CoAuAl3 [P3m1], -2% uniaxial strain along [0001] by LDA => lattice constant a 4.112 Å, lattice constant c 4.974 Å, density 7.680 g/cm³, mean distance to the nearest neighbour 2.420 Å, shortest distance from Au to its first shell of neighbours 2.467 Å, longest distance from Au to its first shell of neighbours 2.828 Å
GeSi3O8 [C2/m] by GW (G0W0 from PBE) => calculated smallest direct gap 6.938 eV
TaS2, sheet by PBEsol => work function 5.98 eV
HfMoO5 [Pm], +3% uniaxial strain along [100], other dimensions held by PBE => mean distance to the nearest neighbour 1.890 Å, shortest distance from O to its first shell of neighbours 1.789 Å, longest distance from O to its first shell of neighbours 2.287 Å